formula & system & method & remark & specific resistance added to the clean boundary's [fΩ m²] & specific resistance [fΩ m²] & mean electron reflection probability [%] & Landauer conductance per area [×10¹⁵ S/m²] \\
\hline
B at the Σ13 (510) symmetric tilt boundary with a [001] tilt axis in bcc molybdenum & interstitial solute, N/A = 3.95 nm⁻² & r2SCAN + Landauer transport & this method missed its lab check on pure metals' clean boundaries; may not be converged & 0.094 & 0.682 & 45.7 & 0.6703 \\
W impurity in the coherent twin boundary (Σ3 [11̄0](111) symmetric tilt) of FCC Cu & substitutional at Cu site, 1.51 solute atoms/nm² & PBEsol + Landauer transport & the same calculation in r2SCAN missed its lab check on pure metals' clean boundaries; the solute hardly binds there; the solute's site lies off the boundary plane; may not be converged & 0.49 & 0.517 & 36.6 & 0.7070 \\